Calculated properties

We ran r2SCAN+rVV10 on the WC(10-11)/InTe(111) interface and found that its work of separation (WoS) is 2.04 J/m², its shortest interfacial contact distance is 2.77 angstrom and its contact potential difference Φ(WC) − Φ(InTe) is 0.192 eV. We ran r2SCAN+rVV10 on Fd-3m LaPt2(110) on R-3m KHoS2(10-14) (remark: this method failed a lab check: work of separation) and found that its work of separation (WoS) is 1.37 J/m². When intermetallic Ti₂Be in No. 140 is calculated with r²SCAN, the net spin moment is 0.00 μ_B/atom. We ran HSE06+SOC on the junction between Ga₀.₄₃₇₅In₀.₅₆₂₅As and Ga₀.₆₈₇₅In₀.₃₁₂₅As (substrate: InP(001)) and found that its barrier height for electrons going from Ga0.4375In0.5625As to Ga0.6875In0.3125As is 0.0465 eV, its barrier height for holes going from Ga0.4375In0.5625As to Ga0.6875In0.3125As is -0.0585 eV, its computed bandgap of Ga0.4375In0.5625As is 0.601 eV and its computed bandgap of Ga0.6875In0.3125As is 0.589 eV. When the DyCl₃(001)/Zn₂SnO₄(100) [spinel (110)] interface is calculated with r2SCAN+rVV10, the work of separation (WoS) is 0.683 J/m², the shortest interfacial contact distance is 2.12 angstrom and the dipole potential step across the interface is 0.884 eV. When Ta2Si on SiGe(001) is calculated with r²SCAN, the interface energy is 1.36 J/m². When intermetallic ScHfIrZn in No. 216 is calculated with r²SCAN, the mean atomic volume is 17.5 Å³ per atom. When Nb₃Al₂C(100)/In₂O₃(100) is calculated with r2SCAN+rVV10 with HSE06 band edges (remark: this method failed a lab check: a barrier's change between two metals on one substrate), the Φ_Bn is -0.498 eV and the Φ_Bp is 3.10 eV.